DFT results

Crystal  Space group  Theory  ρ [g/cc]  Average nearest-neighbor distance ⟨d_NN⟩ [Å]  Unit-cell parameter a [Å]  c [Å]  avg. NN distance at the Gd site (12 neighbors) [Å]
Ga2Zn2GdSr  P-3m1, #164  PBEsol  6.514  2.790  4.467  7.598  3.005